O-vacancy defect near the HfO2(100) (orthorhombic)/SiO2 (amorphous) interface, 5.8 Å into the orthorhombic HfO2 from interface 1, total charge 0, reaction: among the atoms of the O vacancy + H2, a step that breaks Hf-H and forms Hf-H and Hf-H / hybrid DFT (HSE06) (remark: one path at one site in one model; not checked against measurements) / FS energy referenced to the separated reactants, neutral site and gas-phase H2: -1.21 eV